First-principles data

| Compound | Symmetry | Method | Remark | ΔE_mix vs. C2/m Ca2HfBiO6 and C2/m Sr2HfBiO6 [meV atom⁻¹] |
|---|---|---|---|---|
| SrCaHfBiO6 | Cm, no. 8 | PBEsol | doubtful: the cell and its end members may not have kept one structure | 3.474 |